{"formula": "β-Si3N4", "case": "Cr(Si), charge 0, spin 1, about Cs symmetry, nucleus: N with 2 Si at 1.71 to 1.72 Å and 1 Cr at 1.84 Å, 1.84 Å from the atom with the most spin, mean of 2 alike", "xc": "r2SCAN on HSE06 geometries", "CQ(¹⁴N) [MHz]": -1.61, "net unpaired spin inside the atomic Voronoi polyhedron [electrons]": 0.032}